First-principles data

Task: estimate the optB88-vdW//rev-vdW-DF2 result for the reaction 4 Co(s) + Si2H6(g) → 2 Co2Si(s) + 3 H2(g) (remark: not checked against measurements).
Answer: electronic energy of reaction -2.74 eV, Gibbs reaction energy at 200 °C, all gases at 1 bar each -3.68 eV, Gibbs reaction energy at 300 °C, all gases at 1 bar each -3.85 eV and Gibbs reaction energy at 400 °C, all gases at 1 bar each -4.03 eV

Task: estimate the hybrid DFT (HSE06) result for H_i in GaAlSb2 (space group P-4m2) (ordered phase of the alloy) (remark: a lower state may be missing).
Answer: highest stable charge q 1 e and lowest thermodynamically stable charge state -1 e